Computed values

* Mn13Fe3 (Amm2): DFT (r2SCAN) DOS within ~0.4 eV of EF 0.730 states/eV per atom, spin polarisation in the vicinity of the Fermi level -54.51 %, maximum site-projected spin moment 3.824 μB
* LaPt5 (R3m): PBEsol+SOC DOS within ~0.4 eV of EF 0.924 states/eV per atom
* Ge7Si4C3 (R3m), +2.4% biaxial strain in the (0001) plane: DFT (r2SCAN) DOS within ~0.4 eV of EF 0.063 states/eV per atom, strain-induced change in total energy 13.08 meV per atom, average in-plane normal stress (+ tensile, − compressive) 4.974 GPa
* Nb3Mo2Cu (No. 65): DFT (PBEsol) DOS within ~0.4 eV of EF 0.782 states/eV per atom